At the PBE0-D3(BJ)//ωB97X-D3(BJ) level, gaseous Rh((CH3)3CNH)Cl2 (remark: a ground state's spin is unsure) shows a ΔE(triplet → singlet) of -5.6 kJ/mol.